First-principles data

DFT-r2SCAN predicts that Mg6Zn5Al [Cmmm] has a density of states at the Fermi energy of 0.31 per eV per atom. DFT-r2SCAN gives MgCo2B6 [Immm] an interband ε_2 at 3 eV of 6.0 and an interband ε_2 at 5 eV of 10.